Task: estimate the DFT-LDA result for Ag4In2Zn [C2/m] (remark: doubtful: it includes the strain energy of another functional's geometry).
Answer: formation energy 0.02 eV/atom

Q: What does DFT (PBEsol) give for Al3InP2Sb2 [R3m]?
A: The formation energy is -0.23 eV/atom.

Q: What does PET-OMat-S (machine-learned potential) give for Cl6GeTlV [P312]?
A: The formation energy is -1.24 eV/atom.

Q: What does RPA@r²SCAN give for C3N4Si [Pm]?
A: The formation energy is 0.35 eV/atom.

Q: What does r2SCAN meta-GGA give for Ag3Ba4Hf2LiS10 [P1] (remark: doubtful: it includes the strain energy of another functional's geometry)?
A: The formation energy is -1.68 eV/atom.

Q: What does MACE-MPA-0 (machine-learned potential) give for Ca2Co4Ge3P [P4mm]?
A: The formation energy is -0.58 eV/atom.

Q: What does DFT (PBEsol) give for OZn [I4cm]?
A: The formation energy is -1.38 eV/atom.
In experiments on OZn (wurtzite, P63mc), the formation enthalpy is -350.5 kJ/mol, or -1.816 eV/atom (298.15 K).

Q: What does r²SCAN+SOC give for Ag6InSb [I4/mmm] (remark: doubtful: it includes the strain energy of another functional's geometry)?
A: The formation energy is 0.04 eV/atom.

Q: What does AM05 give for NiTi2 [Fd-3m] (remark: doubtful: it includes the strain energy of another functional's geometry)?
A: The formation energy is -0.27 eV/atom.
Experimentally, NiTi2 (Fd-3m) has a formation enthalpy of -20 kcal/mol, or -0.289 eV/atom (298 K).

Q: What does MS-B86bl give for VSe5 [Cmcm] (remark: doubtful: it includes the strain energy of another functional's geometry)?
A: The formation energy is -0.32 eV/atom.

Q: What does r2SCAN meta-GGA give for Pt3Pd2Cu [P-3m1]?
A: The formation energy is -0.09 eV/atom.

Task: estimate the PBEsol+SOC result for Ca5AuZn4 [P4/mmm].
Answer: formation energy -0.31 eV/atom

Task: estimate the r2SCAN meta-GGA result for Hf3Sb [I-4].
Answer: formation energy -0.44 eV/atom

Q: What does PBEsol+D3(BJ) give for CdCu2GeSSe3 [Cm] (remark: doubtful: it includes the strain energy of another functional's geometry)?
A: The formation energy is -0.28 eV/atom.

Task: estimate the DFT (PBEsol) result for BaLaO8RuSr2Zn [Amm2].
Answer: formation energy -2.38 eV/atom

Task: estimate the HSE06 hybrid DFT result for AlSr2Zn3 [P-6m2] (remark: doubtful: it includes the strain energy of another functional's geometry).
Answer: formation energy -0.21 eV/atom